Simulation summary

compound  space group  theory  result
AlLiRb2As2  Ibam, orthorhombic  r2SCAN+rVV10  electron mass (along b) 0.19 m_e; electron mass (along c) 0.20 m_e; electron mass (along a) 0.22 m_e
C7H11ClN2O2S  P-1, triclinic  HSE  theoretical least direct gap 4.34 eV; theoretical band gap with spin-orbit coupling 4.31 eV